At the r²SCAN+rVV10 shifted to the HSE06 gap level, BiRbPo2 [R-3m] shows a long-wavelength index of refraction of 3.77, a high-frequency dielectric constant of 14.2, an index of refraction n for 589 nm light of 4.59, a double refraction at long wavelengths of 0.674, a Δn(589 nm) of 0.347 and a photon energy at which the direct absorption coefficient reaches 1 μm⁻¹ of 1.04 eV. According to r2SCAN, Ti2Cu2Ga3 [Cmcm] has a Fermi-level DOS projected onto Ti 3d orbitals (per eV per Ti atom) of 0.90, a Fermi-level DOS projected onto Cu 3d orbitals (per eV per Cu atom) of 0.092, a Fermi-level DOS projected onto Ga 4s orbitals (per eV per Ga atom) of 0.023 and a Fermi-level DOS projected onto Ga 4p orbitals (per eV per Ga atom) of 0.20. At the r2SCAN level, Zn2BaSi2O7 [Cmcm] shows an electric field gradient Vzz at Ba of 15.4 ×10²¹ V/m², a barium electric field gradient (EFG) asymmetry parameter of 0.28, a Ba quadrupolar coupling constant CQ (absolute value) of 88.1 MHz, a highest NQR transition frequency for Ba of 44.6 MHz, an electric field gradient Vzz at Zn of 1.15 ×10²¹ V/m² and a zinc electric field gradient (EFG) asymmetry parameter of 0.86. According to r²SCAN+rVV10, K6O2BrCl [Cmmm] has a formation energy per atom of -1.6 eV atom⁻¹. According to r2SCAN, NiCo4 [I4/m] has an electric field gradient Vzz at Co of 0.93 ×10²¹ V/m², a cobalt electric field gradient (EFG) asymmetry parameter of 0.10, a Co quadrupolar coupling constant CQ (absolute value) of 9.45 MHz, a highest NQR transition frequency for Co of 2.02 MHz, an electric field gradient Vzz at Ni of -0.10 ×10²¹ V/m² and a nickel electric field gradient (EFG) asymmetry parameter of 0.00. According to r²SCAN+rVV10, TiTl2I2Br4 [I4/mmm] has a formation energy per atom of -1.1 eV atom⁻¹. According to r²SCAN+rVV10, Tl4SeS2 [Cmcm] has an occupied S 3p band center relative to the Fermi level of -2.72 eV. According to r2SCAN, Nb2TaTi4 [P-1] has a spectral extent of optical hyperbolicity of 0.00 eV and a mean imaginary dielectric constant ε₂ due to interband transitions at wavelengths of 800 to 2500 nm of 58.